Calculated properties

SnS2, sheet by DFT (LDA) → electron affinity (EA) 5.38 eV
BiSbTe3, sheet, two layers, turned 180°, Te over a deeper Te by PBE+D3 (remark: doubtful) → electron affinity (EA) 4.38 eV